Computed values

A Hf atom (in C6H17HfN2O; bonded to 2 N and O, and to 3 O of the surface) of the adsorbed product of the step O-Hf(NEtMe)3* + H2O → O-Hf(NEtMe)2(OH)* + HNEtMe (earlier: Hf(NEtMe)4 binds at O-H and loses NEtMe as HNEtMe) on hydroxylated monoclinic HfO₂(001) surface (7.6 bridging OH/nm²) (areal coverage of 0.95 per square nanometer) was studied in PBEsol ΔSCF on r2SCAN+rVV10 geometries (remark: not checked against measurements; the product may have lower forms; less sure for a transition metal in a compound), where its hafnium 4f7/2 photoemission binding-energy shift ΔE_b, referenced to Hf bound to 4 N in tetrakis(ethylmethylamino)hafnium gas equals 0.59 eV.
A Hf atom (in C16H41HfN4; bonded to 4 N, and to O of the surface) of reacted Hf(NEt2)4 (turned into C16H41HfN4 (with H from the slab, on O)) on α-cristobalite SiO2(101) with 4.9 single silanols per nm² (coverage 0.61 per nm²) was studied in r2SCAN ΔSCF on r2SCAN+rVV10 geometries (remark: not checked against measurements; other products may be lower; less sure for a transition metal in a compound), where its core-level Hf 4f7/2 binding-energy shift (relative to Hf bonded to 4 N in gaseous Hf(NEt2)4) equals 0.44 eV, its initial-state part of the Hf 4f7/2 shift (relative to Hf bonded to 4 N in gaseous Hf(NEt2)4) equals 0.95 eV and its final-state (screening) part of the Hf 4f7/2 shift (relative to Hf bonded to 4 N in gaseous Hf(NEt2)4) equals -0.51 eV.